Calculated properties

[GGA-PBEsol] rhombohedral Y2ScInN4 (space group #160): electron effective mass = 0.37 electron masses
[PBE+D3(BJ)] demicheleite-(Cl) (bismuth sulfochloride) (space group #62), uniaxial [010] strain of -3%: electron effective mass = 0.69 electron masses
[GGA-PBE] tetragonal CaZnO2 (space group #115): electron effective mass = 0.33 electron masses
[GGA-PBE] tetragonal Ba2ZrSi2O8 (space group #100), +1.5% isotropic strain within the (001) plane: electron effective mass = 0.50 electron masses
[GGA-PBE] rhombohedral InGaO3 (space group #148), under biaxial strain of +2.4% in the (0001) plane, other dimensions fixed: electron effective mass = 0.16 electron masses
[GFN1-xTB (tight binding)] BN (space group Fmm2), +2.4% uniaxial strain along [100]: electron effective mass = 0.97 electron masses
[GGA-PBEsol] orthorhombic CuBiO2 (space group #71), -1.5% isotropic strain within the (010) plane: electron effective mass = 0.35 electron masses
[TASK] trigonal HgZn2S2Se (space group #156): electron effective mass = 0.16 electron masses
[GGA-PBE] GeSiO4 (space group Fmmm), at 16 GPa: electron effective mass = 0.60 electron masses
[GGA-PBEsol] LaPb2TaO6 (space group C2/m), +2.4% biaxial strain in the (001) plane, other dimensions held: electron effective mass = 0.36 electron masses
[GGA-PBE] orthorhombic GeSi2O6 (space group #21), uniaxial [010] strain of +3%: electron effective mass = 0.54 electron masses
[SCAN] tetragonal BaSrHf2O6 (space group #123), uniaxial [001] strain of +1%: electron effective mass = 0.48 electron masses
[vdW-DF-cx] monoclinic Mg3CdZn2O6 (space group #6): electron effective mass = 0.22 electron masses
[GGA-PBE] HfZr3S8, sheet: electron effective mass = 0.45 electron masses
[optB88-vdW] WMoO4 (space group P-6m2), -3% biaxial strain in the (0001) plane: electron effective mass = 0.70 electron masses
[PBE+D3] cubic Al4Sb3P (space group #215), uniaxially strained by +3% along [111], zero transverse strain: electron effective mass = 0.20 electron masses